Simulation summary

HSE06 predicts that the S-N pair (S$_\text{C}$–N$_\text{i}$) in 4H-silicon carbide (P6$_3$mc) has a metastable E(+/0) - E$_{VBM}$ of 2.90 eV, a metastable E$_{CBM}$ - E(+/0) of 0.24 eV, a metastable E(0/-) - E$_{VBM}$ of 2.80 eV and a metastable E$_{CBM}$ - E(0/-) of 0.34 eV.

r²SCAN gives the η-Ti$_3$NiAl$_2$O (100) surface (terminated by Ti over 2 Al) a WF of 4.05 eV.